First-principles data

Formula  System  Theory  Result
an isolated pair of neutral Zr and Lu atoms  lowest electronic state found, spin-unrestricted  scalar-relativistic r²SCAN  2M_S at R = 0.35 Å 3; 2M_S at R = 0.4 Å 1; 2M_S at R = 0.45 Å 1; 2M_S at R = 0.5 Å 1; 2M_S at R = 0.6 Å 1; 2M_S at R = 0.7 Å 1
cesium–iridium neutral-atom pair in isolation  lowest-energy spin-unrestricted solution found  scalar-relativistic r²SCAN  2M_S at R = 1.5 Å 0.00; 2M_S at R = 1.6 Å 0.00; 2M_S at R = 1.8 Å 0.00; 2M_S at R = 2 Å 0.00; 2M_S at R = 2.2 Å 2; 2M_S at R = 2.4 Å 2